{"compound": "orthorhombic NiGaSe2", "space_group": "Pmn21, No. 31", "method": "PBEsol", "calculated band gap [eV]": 0.0}
{"compound": "tetragonal NaAg2GeSi", "space_group": "I4mm, No. 107", "method": "PBEsol", "calculated band gap [eV]": 0.0}
{"compound": "Mg2Sn2PAs3", "space_group": "Cc", "method": "AK13", "calculated band gap [eV]": 0.4}
{"compound": "tetragonal AsH4Br", "space_group": "P4/nmm, No. 129", "method": "rev-vdW-DF2", "calculated band gap [eV]": 3.7}